{"formula": "the reaction acac* + HCOOH* → Hacac* + HCOO* on Ir(211)", "case": "Hacac: acetylacetone (enol), acac: acetylacetonate", "xc": "harmonic transition-state theory on optB88-vdW//rev-vdW-DF2", "remark": "the same calculation in rev-vdW-DF2 missed its lab check on barriers; the saddle is mainly another motion than the bond's breaking", "log10 of the forward rate constant in s⁻¹ at 200 °C, per site at unit coverages": 8.6, "log10 of the forward rate constant in s⁻¹ at 300 °C, per site at unit coverages": 9.2, "log10 of the forward rate constant in s⁻¹ at 400 °C, per site at unit coverages": 9.6, "log₁₀(k_−1/s⁻¹), reverse step, per site with θ = 1 for each reacting adsorbate, T = 300 °C": 5.2}
{"formula": "the reaction cyclo[CH(SiH)CHCHCHCH]* → cyclo[CH(Si)CHCHCHCH]* + H* on Co/Si-terminated CoSi(100)", "xc": "harmonic transition-state theory on r²SCAN+rVV10//rev-vdW-DF2", "remark": "the same calculation in rev-vdW-DF2 missed its lab check on barriers; the slab's lower magnetic state isn't used", "log₁₀ of the forward rate constant kf (s⁻¹) at 200 °C": 9.4, "log₁₀ of the forward rate constant kf (s⁻¹) at 300 °C": 10.1, "log₁₀ of the forward rate constant kf (s⁻¹) at 400 °C": 10.6}
{"formula": "dissociation of adsorbed SiClOH into adsorbed SiOH and Cl on Mo/Si-terminated tetragonal MoSi2(110)", "xc": "harmonic transition-state theory on r²SCAN+rVV10//rev-vdW-DF2", "remark": "the same calculation in rev-vdW-DF2 missed its lab check on barriers", "log₁₀ of the forward rate constant kf (s⁻¹) at 200 °C": 13.0, "log₁₀ of the forward rate constant kf (s⁻¹) at 300 °C": 13.0, "log₁₀ of the forward rate constant kf (s⁻¹) at 400 °C": 12.9, "log₁₀(k_−1/s⁻¹), reverse step, per site with θ = 1 for each reacting adsorbate, T = 300 °C": 10.4}
{"formula": "the reaction C6H6* → cyclo[CCHCHCHCHCH]* + H* on Si-terminated tetragonal WSi2(112)", "xc": "harmonic transition-state theory on optB88-vdW//rev-vdW-DF2", "remark": "the same calculation in rev-vdW-DF2 missed its lab check on barriers", "log₁₀ of the forward rate constant kf (s⁻¹) at 200 °C": 1.2, "log₁₀ of the forward rate constant kf (s⁻¹) at 300 °C": 3.6, "log₁₀ of the forward rate constant kf (s⁻¹) at 400 °C": 5.2, "log₁₀(k_−1/s⁻¹), reverse step, per site with θ = 1 for each reacting adsorbate, T = 300 °C": -1.8, "log10 of the reactive uptake coefficient per gas-surface collision at T = 300 °C": -5.3}
{"formula": "reaction H2* → 2 H* on Al/Ni-terminated NiAl(110) precovered with 8.5 Cl per nm²", "case": "supercell area of 0.94 nm²", "xc": "harmonic transition-state theory on RPBE//rev-vdW-DF2", "log₁₀ of the forward rate constant kf (s⁻¹) at 200 °C": -0.1, "log₁₀ of the forward rate constant kf (s⁻¹) at 300 °C": 1.6, "log₁₀ of the forward rate constant kf (s⁻¹) at 400 °C": 2.7, "log₁₀(k_−1/s⁻¹), reverse step, per site with θ = 1 for each reacting adsorbate, T = 300 °C": 12.4, "log10 of the unblocked reaction probability per gas-surface encounter at 300 °C (no blocking by the layer)": -10.5}
{"formula": "loss of one H atom from adsorbed CH2CHCHC to the Mo(110) surface, leaving CHCHCHC* and H*", "xc": "harmonic transition-state theory on optB88-vdW//rev-vdW-DF2", "remark": "the same calculation in rev-vdW-DF2 missed its lab check on barriers", "log₁₀ of the forward rate constant kf (s⁻¹) at 200 °C": 10.6, "log₁₀ of the forward rate constant kf (s⁻¹) at 300 °C": 11.1, "log₁₀ of the forward rate constant kf (s⁻¹) at 400 °C": 11.4, "log₁₀(k_−1/s⁻¹), reverse step, per site with θ = 1 for each reacting adsorbate, T = 300 °C": 4.6}
{"formula": "HCOOH* → HCO* + OH* on Rh(111)", "xc": "harmonic transition-state theory on r²SCAN+rVV10//rev-vdW-DF2", "remark": "the same calculation in rev-vdW-DF2 missed its lab check on barriers; the slab's lower magnetic state isn't used", "log₁₀ of the forward rate constant kf (s⁻¹) at 200 °C": 7.7, "log₁₀ of the forward rate constant kf (s⁻¹) at 300 °C": 8.4, "log₁₀ of the forward rate constant kf (s⁻¹) at 400 °C": 9.0, "log₁₀(k_−1/s⁻¹), reverse step, per site with θ = 1 for each reacting adsorbate, T = 300 °C": 6.6, "log10 of the reactive uptake coefficient per gas-surface collision at T = 300 °C": -0.3}
{"formula": "reaction CO* → C* + O* on Si-terminated IrSi(011) (axes b < a < c)", "xc": "harmonic transition-state theory on rev-vdW-DF2", "remark": "this method missed its lab check on barriers", "log₁₀ of the forward rate constant kf (s⁻¹) at 200 °C": -13.0, "log₁₀ of the forward rate constant kf (s⁻¹) at 300 °C": -8.5, "log₁₀ of the forward rate constant kf (s⁻¹) at 400 °C": -5.4, "log₁₀(k_−1/s⁻¹), reverse step, per site with θ = 1 for each reacting adsorbate, T = 300 °C": 7.6, "log10 of the reactive uptake coefficient per gas-surface collision at T = 300 °C": -12.1}
{"formula": "fragmentation of adsorbed SiBr2N(CH3)2 into N(CH3)2 and SiBr2 adspecies on Si-terminated TiSi2(111), Strukturbericht C54", "xc": "harmonic transition-state theory on r²SCAN+rVV10//rev-vdW-DF2", "remark": "the same calculation in rev-vdW-DF2 missed its lab check on barriers", "log₁₀ of the forward rate constant kf (s⁻¹) at 200 °C": 6.5, "log₁₀ of the forward rate constant kf (s⁻¹) at 300 °C": 7.7, "log₁₀ of the forward rate constant kf (s⁻¹) at 400 °C": 8.6, "log₁₀(k_−1/s⁻¹), reverse step, per site with θ = 1 for each reacting adsorbate, T = 300 °C": 10.1}
{"formula": "dissociation of adsorbed Al(C2H5)3I into Al(C2H5)3* and I* on Al-terminated θ-CuAl2(001)", "xc": "harmonic transition-state theory on optB88-vdW//rev-vdW-DF2", "remark": "the same calculation in rev-vdW-DF2 missed its lab check on barriers; only an estimate, as no saddle converged", "log₁₀ of the forward rate constant kf (s⁻¹) at 200 °C": 7.8, "log₁₀ of the forward rate constant kf (s⁻¹) at 300 °C": 8.6, "log₁₀ of the forward rate constant kf (s⁻¹) at 400 °C": 9.2, "log₁₀(k_−1/s⁻¹), reverse step, per site with θ = 1 for each reacting adsorbate, T = 300 °C": 8.3}
{"formula": "dissociation of adsorbed AlHBr2 into AlHBr* and Br* on Al-terminated Al3Ta(110)", "xc": "harmonic transition-state theory on optB88-vdW//rev-vdW-DF2", "remark": "the same calculation in rev-vdW-DF2 missed its lab check on barriers", "log₁₀ of the forward rate constant kf (s⁻¹) at 200 °C": 6.0, "log₁₀ of the forward rate constant kf (s⁻¹) at 300 °C": 7.2, "log₁₀ of the forward rate constant kf (s⁻¹) at 400 °C": 8.0, "log₁₀(k_−1/s⁻¹), reverse step, per site with θ = 1 for each reacting adsorbate, T = 300 °C": 11.4, "log10 of the reactive uptake coefficient per gas-surface collision at T = 300 °C": 0.0}
{"formula": "Ti(NH2)Cl3* → Ti(HCl)(NH)Cl2* on N/Ti-terminated TiN(100)", "xc": "harmonic transition-state theory on optB88-vdW//rev-vdW-DF2", "remark": "the same calculation in rev-vdW-DF2 missed its lab check on barriers", "log₁₀ of the forward rate constant kf (s⁻¹) at 200 °C": -13.1, "log₁₀ of the forward rate constant kf (s⁻¹) at 300 °C": -8.1, "log₁₀ of the forward rate constant kf (s⁻¹) at 400 °C": -4.6, "log10(k_−1/s⁻¹), reverse step, T = 300 °C": 11.1}
{"formula": "hydrogen transfer step MeC(NiPr)2* + N2H4* → MeC(NiPr)(NHiPr)* + NH2NH* on Cu(111)", "case": "HiPr-amd: N,N'-diisopropylacetamidine, iPr-amd: N,N'-diisopropylacetamidinate", "xc": "harmonic transition-state theory on RPBE//rev-vdW-DF2", "log10 of the forward rate constant in s⁻¹ at 200 °C, per site at unit coverages": 2.5, "log10 of the forward rate constant in s⁻¹ at 300 °C, per site at unit coverages": 4.0, "log10 of the forward rate constant in s⁻¹ at 400 °C, per site at unit coverages": 5.0, "log₁₀(k_−1/s⁻¹), reverse step, per site with θ = 1 for each reacting adsorbate, T = 300 °C": 4.0}
{"formula": "reaction Ru(EtCp)(dmpd)* → Ru(dmpd)* + (EtCp)* on Ru(0001) precovered with 3.8 NH per nm²", "case": "1.59 nm² cell, dmpd: 2,4-dimethylpentadienyl", "xc": "harmonic transition-state theory on RPBE//rev-vdW-DF2", "remark": "the saddle is mainly another motion than the bond's breaking; may be too fast, as any rise to the separated fragments isn't counted; the reactant is unbound in this method, so this means little", "log₁₀ of the forward rate constant kf (s⁻¹) at 200 °C": 0.0, "log₁₀ of the forward rate constant kf (s⁻¹) at 300 °C": 2.3, "log₁₀ of the forward rate constant kf (s⁻¹) at 400 °C": 3.9}
{"formula": "the reaction NiCl2* + SiI3* → NiCl* + SiClI3* on Si-terminated NiSi2(111)", "xc": "harmonic transition-state theory on RPBE//rev-vdW-DF2", "remark": "only an estimate, as no saddle converged", "log10 of the forward rate constant in s⁻¹ at 200 °C, per site at unit coverages": 8.6, "log10 of the forward rate constant in s⁻¹ at 300 °C, per site at unit coverages": 9.2, "log10 of the forward rate constant in s⁻¹ at 400 °C, per site at unit coverages": 9.7, "log₁₀(k_−1/s⁻¹), reverse step, per site with θ = 1 for each reacting adsorbate, T = 300 °C": 10.8}
{"formula": "AlH(CH3)(ads) → Al(CH3)(ads) + H(ads) on Al3Sc(111) with mixed Al/Sc termination", "xc": "harmonic transition-state theory on RPBE//rev-vdW-DF2", "remark": "no saddle was found on the path", "log₁₀ of the forward rate constant kf (s⁻¹) at 200 °C": 9.7, "log₁₀ of the forward rate constant kf (s⁻¹) at 300 °C": 10.4, "log₁₀ of the forward rate constant kf (s⁻¹) at 400 °C": 10.9, "log₁₀(k_−1/s⁻¹), reverse step, per site with θ = 1 for each reacting adsorbate, T = 300 °C": 9.5}
{"formula": "the reaction N2* → 2 N* on Hf/N-terminated HfN(100)", "xc": "harmonic transition-state theory on rev-vdW-DF2", "remark": "this method missed its lab check on barriers; the program warned about an electronic state; a much lower path may exist; an earlier saddle may be higher", "log₁₀ of the forward rate constant kf (s⁻¹) at 200 °C": -15.9, "log₁₀ of the forward rate constant kf (s⁻¹) at 300 °C": -11.2, "log₁₀ of the forward rate constant kf (s⁻¹) at 400 °C": -7.9, "log₁₀(k_−1/s⁻¹), reverse step, per site with θ = 1 for each reacting adsorbate, T = 300 °C": 3.0, "log10 of the reactive uptake coefficient per gas-surface collision at T = 300 °C": -20.4}
{"formula": "loss of one H atom from adsorbed NH2 to the Co(0001) surface, leaving NH* and H*", "xc": "harmonic transition-state theory on r²SCAN+rVV10//rev-vdW-DF2", "remark": "the same calculation in rev-vdW-DF2 missed its lab check on barriers", "log₁₀ of the forward rate constant kf (s⁻¹) at 200 °C": 6.7, "log₁₀ of the forward rate constant kf (s⁻¹) at 300 °C": 7.8, "log₁₀ of the forward rate constant kf (s⁻¹) at 400 °C": 8.5, "log₁₀(k_−1/s⁻¹), reverse step, per site with θ = 1 for each reacting adsorbate, T = 300 °C": 4.4}
{"formula": "reaction Ru(chd)(CO)2* → Ru(chd)(CO)* + CO* on Al-terminated RuAl(100)", "case": "chd: 1,3-cyclohexadiene", "xc": "harmonic transition-state theory on r²SCAN+rVV10//rev-vdW-DF2", "remark": "the same calculation in rev-vdW-DF2 missed its lab check on barriers", "log₁₀ of the forward rate constant kf (s⁻¹) at 200 °C": -6.0, "log₁₀ of the forward rate constant kf (s⁻¹) at 300 °C": -2.7, "log₁₀ of the forward rate constant kf (s⁻¹) at 400 °C": -0.4, "log₁₀(k_−1/s⁻¹), reverse step, per site with θ = 1 for each reacting adsorbate, T = 300 °C": 1.2}
{"formula": "the reaction Ti(CH3CH(CH2)CH3)CpCl2* + H* → TiCpCl2* + CH3CH(CH3)CH3* on Al-terminated Al3Ti(110)", "xc": "harmonic transition-state theory on rev-vdW-DF2", "remark": "this method missed its lab check on barriers", "log10 of the forward rate constant in s⁻¹ at 200 °C, per site at unit coverages": 4.7, "log10 of the forward rate constant in s⁻¹ at 300 °C, per site at unit coverages": 6.2, "log10 of the forward rate constant in s⁻¹ at 400 °C, per site at unit coverages": 7.2, "log₁₀(k_−1/s⁻¹), reverse step, per site with θ = 1 for each reacting adsorbate, T = 300 °C": -6.0}
{"formula": "the reaction SiCl2F* → SiCl2* + F* on Ni/Si-terminated NiSi(111)", "xc": "harmonic transition-state theory on optB88-vdW//rev-vdW-DF2", "remark": "the same calculation in rev-vdW-DF2 missed its lab check on barriers", "log₁₀ of the forward rate constant kf (s⁻¹) at 200 °C": 5.1, "log₁₀ of the forward rate constant kf (s⁻¹) at 300 °C": 6.5, "log₁₀ of the forward rate constant kf (s⁻¹) at 400 °C": 7.4, "log₁₀(k_−1/s⁻¹), reverse step, per site with θ = 1 for each reacting adsorbate, T = 300 °C": 2.7}
{"formula": "scission of Al(C2H5)Br* into Al(C2H5)* and Br* on γ-TiAl(110) terminated by Al", "xc": "harmonic transition-state theory on r²SCAN+rVV10//rev-vdW-DF2", "remark": "the same calculation in rev-vdW-DF2 missed its lab check on barriers; the slab's lower magnetic state isn't used", "log₁₀ of the forward rate constant kf (s⁻¹) at 200 °C": 11.0, "log₁₀ of the forward rate constant kf (s⁻¹) at 300 °C": 11.2, "log₁₀ of the forward rate constant kf (s⁻¹) at 400 °C": 11.4, "log₁₀(k_−1/s⁻¹), reverse step, per site with θ = 1 for each reacting adsorbate, T = 300 °C": 11.9}
{"formula": "loss of one F atom from adsorbed W(C2H5)F2 to the W(110) surface, leaving W(C2H5)F* and F*", "xc": "harmonic transition-state theory on r²SCAN+rVV10//rev-vdW-DF2", "remark": "the same calculation in rev-vdW-DF2 missed its lab check on barriers", "log₁₀ of the forward rate constant kf (s⁻¹) at 200 °C": 9.6, "log₁₀ of the forward rate constant kf (s⁻¹) at 300 °C": 10.3, "log₁₀ of the forward rate constant kf (s⁻¹) at 400 °C": 10.8, "log₁₀(k_−1/s⁻¹), reverse step, per site with θ = 1 for each reacting adsorbate, T = 300 °C": 8.8}
{"formula": "the reaction Pt(MeCp)* → Pt* + (MeCp)* on Pt(111)", "xc": "harmonic transition-state theory on r²SCAN+rVV10//rev-vdW-DF2", "remark": "the same calculation in rev-vdW-DF2 missed its lab check on barriers", "log₁₀ of the forward rate constant kf (s⁻¹) at 200 °C": 7.2, "log₁₀ of the forward rate constant kf (s⁻¹) at 300 °C": 7.9, "log₁₀ of the forward rate constant kf (s⁻¹) at 400 °C": 8.3, "log₁₀(k_−1/s⁻¹), reverse step, per site with θ = 1 for each reacting adsorbate, T = 300 °C": 8.6}
{"formula": "dissociation of adsorbed SiCl2I into SiCl2* and I* on Si-terminated CoSi2(111)", "xc": "harmonic transition-state theory on RPBE//rev-vdW-DF2", "log₁₀ of the forward rate constant kf (s⁻¹) at 200 °C": 11.8, "log₁₀ of the forward rate constant kf (s⁻¹) at 300 °C": 11.9, "log₁₀ of the forward rate constant kf (s⁻¹) at 400 °C": 11.9, "log₁₀(k_−1/s⁻¹), reverse step, per site with θ = 1 for each reacting adsorbate, T = 300 °C": 7.9}
{"formula": "SiHF2* -> SiHF* + F* on δ-Ni2Si(100) with Ni termination, in the b < a < c setting", "xc": "harmonic transition-state theory on r²SCAN+rVV10//rev-vdW-DF2", "remark": "the same calculation in rev-vdW-DF2 missed its lab check on barriers", "log₁₀ of the forward rate constant kf (s⁻¹) at 200 °C": 1.6, "log₁₀ of the forward rate constant kf (s⁻¹) at 300 °C": 3.5, "log₁₀ of the forward rate constant kf (s⁻¹) at 400 °C": 4.9, "log₁₀(k_−1/s⁻¹), reverse step, per site with θ = 1 for each reacting adsorbate, T = 300 °C": 9.4}
{"formula": "dissociation step *cyclo[CH2CH2CHCHCH] → *CpH + *H on the (110) surface of CoAl (Al/Co-terminated)", "xc": "harmonic transition-state theory on RPBE//rev-vdW-DF2", "log₁₀ of the forward rate constant kf (s⁻¹) at 200 °C": 7.8, "log₁₀ of the forward rate constant kf (s⁻¹) at 300 °C": 8.5, "log₁₀ of the forward rate constant kf (s⁻¹) at 400 °C": 9.1, "log₁₀(k_−1/s⁻¹), reverse step, per site with θ = 1 for each reacting adsorbate, T = 300 °C": 3.3}
{"formula": "reaction CpH* → (Cp)* + H* on Sc/Si-terminated ScSi(010) (axes c < a < b)", "xc": "harmonic transition-state theory on r²SCAN+rVV10//rev-vdW-DF2", "remark": "the same calculation in rev-vdW-DF2 missed its lab check on barriers", "log₁₀ of the forward rate constant kf (s⁻¹) at 200 °C": 10.8, "log₁₀ of the forward rate constant kf (s⁻¹) at 300 °C": 11.2, "log₁₀ of the forward rate constant kf (s⁻¹) at 400 °C": 11.5, "log₁₀(k_−1/s⁻¹), reverse step, per site with θ = 1 for each reacting adsorbate, T = 300 °C": 1.4, "log10 of the reactive uptake coefficient per gas-surface collision at T = 300 °C": 0.0}